{"formula": "trigonal NpPbLiBr6", "sg": "#163", "xc": "r2SCAN+rVV10", "electron eff. mass (ab plane) [mₑ]": 41, "electron mass parallel to the c-axis [mₑ]": 44}
{"formula": "trigonal RuCoAsO6", "sg": "#163", "xc": "r2SCAN+U", "electron eff. mass (ab plane) [mₑ]": 1.6, "electron mass parallel to the c-axis [mₑ]": 23}
{"formula": "monoclinic RbAsF4", "sg": "#4", "xc": "r2SCAN meta-GGA", "electron effective mass along the b axis [mₑ]": 0.67, "me* (6° from [100]) [mₑ]": 7.7, "electron effective mass at 6° from c* [mₑ]": 12}
{"formula": "AmTiO3Cl", "sg": "C2/m", "xc": "r2SCAN meta-GGA", "electron effective mass along the b axis [mₑ]": 2.6, "me* (3° from [100]) [mₑ]": 4.0}
{"formula": "orthorhombic Nb2Ba2TeO10", "sg": "#61", "xc": "r2SCAN meta-GGA", "electron mass parallel to the c-axis [mₑ]": 1.3, "conduction-band effective mass along a [mₑ]": 1.9}
{"formula": "orthorhombic PdHgCsF5", "sg": "#74", "xc": "r2SCAN meta-GGA", "electron effective mass along the b axis [mₑ]": 1.4, "conduction-band effective mass along a [mₑ]": 1.6, "electron mass parallel to the c-axis [mₑ]": 2.0}
{"formula": "CuC6H8O4·2H2O", "sg": "P-1", "xc": "r2SCAN+rVV10", "effective electron mass at 30° to the b* axis [mₑ]": 4.5, "me* (9° from [011]) [mₑ]": 8.1, "mn* at 3° to the bc-plane normal [mₑ]": 22}
{"formula": "trigonal MoScBiO6", "sg": "#163", "xc": "r2SCAN meta-GGA", "electron eff. mass (ab plane) [mₑ]": 0.89, "electron mass parallel to the c-axis [mₑ]": 0.64}